DFT results

Ra2CaWO6 (radium calcium tungsten oxide) (Fm-3m), (110) slab, d_slab = 6.0 Å | HSE06 | calculated lowest direct band-gap energy E_dir: 3.623 eV